tetragonal Cs2PbCdO4 (space group I-4) by r2SCAN meta-GGA => formation enthalpy -1.3 eV/atom
tetragonal HgMnGa4S8 (space group P-4) by r2SCAN meta-GGA => formation enthalpy -0.8 eV/atom